Calculations on a (10-10) film of Pt3GeBi5 (about 11 Å thick (on the ordered crystal's own axes), with Sn for the outermost Bi) with HISS+SOC yield a calculated energy band gap of 0.00 eV.
Calculations on the (110) face of RuPt₄Pd (space group P4/mmm) (film thickness 5.8 Å) with r²SCAN yield a calculated energy band gap of 0.00 eV.
With HSE06, we obtain for a hafnium-on-yttrium substitution (next to 8 Mg and 6 Y) in SrMg₅Y₄ (space group P4/mmm) (1 out of 16) a substitution energy of 1.10 eV.
With HSE06, we obtain for C substituting for N (4-fold site) in LaTaN2O (space group Pmc21) (1 in 16) a calculated highest occupied to lowest unoccupied eigenvalue gap of 1.007 eV, a net spin magnetization integrated over the cell of 1 μ_B and a largest local spin magnetic moment μ_spin of 0.467 μ_B.
Calculations on the (112̄0) face of wurtzite MgS (film thickness 18.1 Å) with LDA yield an electron affinity χ of 3.56 eV.
With HSE06, we obtain for a copper-on-cobalt substitution in Y₂CoZn (space group Fm3̄m) (1 out of 8) a substitution energy of -1.08 eV.
Calculations on a neutral tungsten interstitial in Ta₃WC₃ (space group R3m) (supercell size: 28 atoms) with LDA yield an electronic DOS in a window of about ±0.4 eV centered on the Fermi energy of 0.393 states/eV per atom.
Calculations on the (100) face of In₄GaNAs₄ (space group I4̄) (film thickness 13.6 Å) with HSE03 yield a valence band maximum below the vacuum level of 5.21 eV.
Calculations on the (100) face of K₂CdGeO₄ (space group I4̄) (film thickness 11.8 Å) with HSE06 yield a calculated direct band gap of 3.683 eV.
With PBEsol, we obtain for a neutral molybdenum-site vacancy (site 2 of 2) in Mo₂Ir₃Rh₃ (space group P6̄m2) (24-atom cell, μ_i = μ_i(pure element)) a formation energy E_f of 2.84 eV.
With HLE16, we obtain for As substituting for Ge (site 2 of 3) in Ge3Si3C8 (space group R3m) (16.7% As) a calculated highest occupied to lowest unoccupied eigenvalue gap of 0.000 eV.
With r²SCAN+rVV10, we obtain for a neutral silver-site vacancy (next to 2 Ag, 4 Cu, 2 Ni and 4 Sn) in Ag₂Cu₃NiSn₂ (space group Pm) (supercell size: 32 atoms) an electronic DOS in a window of about ±0.4 eV centered on the Fermi energy of 0.372 states/eV per atom.
Calculations on an yttrium-on-strontium substitution in ordered Sr₀.₅Ca₀.₅Bi₃ (space group P4/mmm) (1 out of 4) with r²SCAN (remark: doubtful) yield an electronic DOS in a window of about ±0.4 eV centered on the Fermi energy of 0.532 states/eV per atom.
Calculations on RaTe (space group Fm3̄m) with r²SCAN yield a shear modulus (VRH average) of 16.23 GPa, a polycrystalline Young's modulus (Hill) of 40.95 GPa, an elastic modulus C11 of 68.04 GPa, an elastic modulus C12 of 8.90 GPa, an elastic modulus C44 of 10.61 GPa and a ν_VRH of 0.262.
Calculations on an indium-on-aluminum substitution in Ca₂PdAl₃ (space group R3̄m) (1 out of 12) with AM05 yield an electronic DOS in a window of about ±0.4 eV centered on the Fermi energy of 0.490 states/eV per atom.
Calculations on Mg7ZnSeTe7 (space group Pmm2) with r²SCAN+D3(BJ)-ATM yield an electron band mass of 0.21 m₀.